Crystal; Case; Method; Remark; r(Cl-In) [Å]; Interatomic distance of the Cl-In bond (adsorbate to substrate) [Å]; Vertical position with respect to the top non-H surface atom prior to adsorption [Å]
amorphous InGaZnO4 with 6.9 OH groups/nm²; Cl atom (bonded to In, and to In of the surface) of intact adsorbed InCl3, adsorption density 0.86 nm⁻²; r2SCAN+rVV10; "one small patch, and a learned potential made the glass; the surface is metastable, as it has a lower form; partly dissociated, with a bond stretched by over 18%; a bond of the surface opens"; 2.75; 2.50; 0.4